DFT results

Compound & System & Method & Remark & C_Q (e²qQ/h) of ¹⁷O [MHz] \\
\hline
amorphous Ga2O3 & O atom (bonded to 3 Ga; 3.63 Å from the defect) at an O vacancy holding two H (charge +2; as one H on metal and a hydroxyl; the missing O was bonded to 3 Ga; nearest metals Ga at 1.8 Å, Ga at 1.9 Å, Ga at 2.4 Å, Ga at 3.1 Å and Ga at 3.5 Å) & HSE06 on r2SCAN geometries & such values missed their lab check; a learned potential made the glass & 4.84 \\